We ran r²SCAN on an In atom (bonded to 6 O; 3.69 Å from the defect) at an O vacancy holding two H (charge 0; as two H on metals; the missing O was bonded to 2 In and 1 Ga; nearest metals In at 1.8 Å, Ga at 2.0 Å, In at 2.9 Å, Zn at 3.1 Å and In at 3.3 Å) in a-In–Ga–Zn–O with cation ratio In:Ga:Zn = 3:1:1 (remark: not checked against measurements; a learned potential made the glass; includes a lasting rearrangement of the glass; with the core hole its sign may differ) and found that its initial-state In 1s core-level shift (CLS) from the mean In binding energy in the defect-free film is -0.45 eV and its In 1s binding energy shift in the initial-state approximation, relative to the same atom without the defect is -0.22 eV.